First-principles data

Compound & Space group & System & Theory & Result \\
\hline
VMoIr6 & P-6m2 & - & LDA & density of states N(E) averaged over approximately EF ± 0.4 eV 0.545 states/eV per atom \\
Zr3NbC4 & Cmmm & neutral vacant Zr site (site 1 of 2), supercell of 32 atoms & r²SCAN+SOC & density of states N(E) averaged over approximately EF ± 0.4 eV 0.218 states/eV per atom \\
CdAlInO4 & Imma & - & MACE-MPA-0 (machine-learned potential) & Voigt–Reuss–Hill shear modulus 56.22 GPa; polycrystalline Young's modulus (Hill) 148.9 GPa; maximum phonon frequency at Γ (simulation cell) 628.0 cm^-1; formation energy referenced to the Fd-3m phases of CdIn2O4 and CdAl2O4 32.95 meV per atom; Voigt-Reuss-Hill Poisson ratio ν_VRH 0.325; longitudinal wave velocity of the polycrystalline aggregate 5.996 km/s \\
Pd6BiAs & C2/m & - & SCAN+rVV10 & density of states N(E) averaged over approximately EF ± 0.4 eV 0.589 states/eV per atom \\
MnFe4Ni15 & P4/mmm & - & LDA (VWN) & density of states N(E) averaged over approximately EF ± 0.4 eV 0.940 states/eV per atom; degree of spin polarisation around EF -40.96 %; largest local spin magnetic moment μ_spin 3.151 Bohr magnetons \\
Ca2AlTaO6(010) & P21/c & 10.8 Å thick & mTASK & E_vac − E_VBM 5.66 eV \\
Cs5CuAs2(10-10) & R-3m & 5.3 Å thick & PBEsol & CBM depth below vacuum 0.36 eV \\
Zr2BN(001) & Cmcm & 4.8 Å thick & r2SCAN & calculated bandgap energy 0.00 eV \\